crystal & space group & theory & density [g cm⁻³] & E$_{coh}$ [eV per atom] & DOS at the Fermi level [per eV per atom] \\
\hline
Po3Se4 & P2/c & r2SCAN+rVV10 & 7.58 & 2.57 & 0.418 \\